| Compound | Space group | System | Theory | Remark | Result |
|---|---|---|---|---|---|
| RbAuBr4 | P21/c | - | r2SCAN+rVV10 | - | field gradient Vzz (Au) 5.01 ×10²¹ V/m²; field gradient's asymmetry (Au) 0.59 |
| monoclinic RbZn(HSeO3)2Cl | P2/c | temp. 300 K | r²SCAN | - | lattice thermal conductivity (b) 0.61 W/(m K) |
| rhombohedral Na5AuSb2 | R-3m | Au-197 Moessbauer spectrometry | r2SCAN+rVV10 | - | quadrupole splitting (Au) -5.55 mm/s; field gradient Vzz (Au) -52.4 ×10²¹ V/m²; field gradient's asymmetry (Au) 0.00 |
| monoclinic In6S7 | P2_1/m | hole carriers | r2SCAN with spin–orbit coupling | The undoped crystal's own electrons and holes change the coefficient by 10 μV/K or more up to 10¹⁸ per cm³ at 600 K and up to 10¹⁹ at 900 K, and the second set's often at heavier doping and lower temperature too. Those values, of which some even have their sign reversed, hang on the gap, and on giving electrons and holes the same relaxation time. r2SCAN usually makes a gap too narrow. HSE06 gives these bands a gap of 0.81 eV | Seebeck coefficient at 300 K (doping 1e+21 per cm³) 17 μV/K |